When MgCd<sub>2</sub>Zn<sub>2</sub>Te<sub>5</sub> (space group I-4m2, tetragonal) is calculated with HISS, the CBM effective mass is 0.14 m₀.
We ran r2SCAN on Fr<sub>2</sub>KInH<sub>2</sub>F<sub>4</sub> (space group I4/mmm, tetragonal) and found that its CBM effective mass is 0.78 m₀.
When Cu<sub>2</sub>HgIn<sub>2</sub>Se<sub>4</sub>S (space group Cm, monoclinic) is calculated with HSE06, the CBM effective mass is 0.07 m₀.
When BiInS<sub>2</sub> (space group R3m, rhombohedral) is calculated with PBEsol, the CBM effective mass is 0.22 m₀.
When LiBiTi2O6 (space group Pmm2) is calculated with vdW-DF (remark: doubtful), the CBM effective mass is 1.43 m₀.
We ran HLE16 on SbSAt (space group P2<sub>1</sub>/m, monoclinic) and found that its CBM effective mass is 0.37 m₀.
When MgAs<sub>2</sub> (space group I4<sub>1</sub>22, tetragonal) is calculated with r2SCAN, the CBM effective mass is 0.16 m₀.
We ran r2SCAN on Rb<sub>2</sub>AgInI<sub>4</sub> (space group P2/m, monoclinic) and found that its CBM effective mass is 0.47 m₀.